Computed values

r2SCAN gives an In atom (bonded to 5 O; 3.90 Å from the defect) at interstitial H (charge +1; as a hydroxyl; nearest metals Zn at 2.4 Å, In at 2.5 Å, Zn at 2.6 Å, Ga at 3.3 Å and Ga at 3.7 Å) in InGaZnO<sub>4</sub> in a low-density amorphous state at 4.75 g/cm³ (remark: not checked against measurements; a learned potential made the glass; without the cell's charged background, about 0.2 eV higher per unit of positive charge; with the core hole its sign may differ) an initial-state In 1s core-level binding energy shift relative to the In average in the defect-free film of -0.39 eV and an initial-state In 1s core-level binding energy shift relative to the same atom in the defect-free structure of 0.06 eV.